[DFT (r2SCAN)] S5Sn4 (I4/m, tetragonal): formation energy = -0.38 eV per atom
[DFT (r2SCAN)] double perovskite strontium magnesium tungstate (I4/m, tetragonal): formation energy = -3.02 eV per atom
[DFT (r2SCAN)] B2CaRh3 (P6/mmm, hexagonal): formation energy = -0.69 eV per atom
[r2SCAN+rVV10] AlCuSTe (I2_12_12_1, orthorhombic): formation energy = -0.61 eV per atom
[r2SCAN+rVV10] yttrium fluoride (Pm-3m, cubic): formation energy = -4.38 eV per atom [measured: YF3 (orthorhombic, Pnma): formation enthalpy = -1718 kJ/mol]
[DFT (r2SCAN)] B2CaLaPt8 (P6/mmm, hexagonal): formation energy = -0.85 eV per atom
[DFT (r2SCAN)] B3FeNb (Cmcm, orthorhombic): formation energy = -0.55 eV per atom
[DFT (r2SCAN)] F6LiRb2Sc (Fm-3m, cubic): formation energy = -3.60 eV per atom
[DFT (PBEsol)] Nb6PdPt (Pm-3, cubic): formation energy = -0.30 eV per atom
[DFT (r2SCAN)] AuMn (P4/mmm, tetragonal): formation energy = -0.34 eV per atom
[r2SCAN+U] Li2NiO2 (P-3m1): formation energy = -1.71 eV per atom
[hybrid DFT (HSE06)] FeNaO8Ti3 (Cm, monoclinic): formation energy = -2.79 eV per atom
[DFT (r2SCAN)] AsHo4S3 (Pm-3m, cubic): formation energy = -2.17 eV per atom
[DFT (r2SCAN)] BiIn2Pt9 (P4/mmm, tetragonal): formation energy = -0.32 eV per atom
[DFT (r2SCAN)] AlCuOSe (P4/nmm, tetragonal): formation energy = -1.22 eV per atom
[r2SCAN+U] Li2O6TcW (R3, rhombohedral): formation energy = -2.15 eV per atom
[r2SCAN+U] Sr3Fe2O5 (Immm): formation energy = -2.46 eV per atom
[DFT (r2SCAN)] CoGe4Mn3Pr2 (P-4m2, tetragonal): formation energy = -0.60 eV per atom
[DFT (r2SCAN)] B2Cr5Si (I4/mcm, tetragonal): formation energy = -0.27 eV per atom
[r2SCAN+rVV10] B3 magnesium telluride: formation energy = -1.03 eV per atom [measured: MgTe (wurtzite, P63mc): formation enthalpy = -1.084 eV/atom (298 K)]
[r2SCAN+U] LuV2O6 (P-1): formation energy = -2.87 eV per atom
[DFT (r2SCAN)] N6TbTi4 (Cmcm, orthorhombic): formation energy = -1.83 eV per atom
[optB86b-vdW] AgHf (P4/nmm, tetragonal): formation energy = -0.14 eV per atom
[DFT (r2SCAN)] HfN5Ti5 (C2/m, monoclinic): formation energy = -1.81 eV per atom